Compound  Space group  System  Theory  Remark  Acceptor ionization energy (0/-1) [eV]  Linear pressure coefficient of ε(0/-1) − E_VBM [meV/GPa]  ∂(E_CBM − ε(0/-1))/∂P [meV/GPa]
ZrSiO4 (zirconium(IV) silicate)  I41/amd, no. 141  La-on-Zr substitution adjacent to an Y-on-Zr substitution, in its lowest form at each charge  HSE06  not checked against measurements  0.46  -3  31